MoO2Cl2 adsorbed on fluorinated wurtzite ZnO(10-10), with 11.9 F per nm², coverage 0.75 per nm², reacted: split into MoO2Cl (on F, O and Zn) and Cl (on Zn), 1 Mo-Cl bond opened | RPBE-D3//r2SCAN+rVV10 (remark: not checked against measurements; the surface is metastable, as it has a lower form; other products may be lower) | reactive adsorption energy from the gas (negative if exothermic) -0.88 eV